Compound & Space group & Functional & Distance to the next valence band [eV] \\
\hline
Rb2S5 & P212121 & r2SCAN+rVV10 & 0.00 \\
La$_2$TiP$_2$N$_6$ & R-3m, no. 166 & r²SCAN & 0.73 \\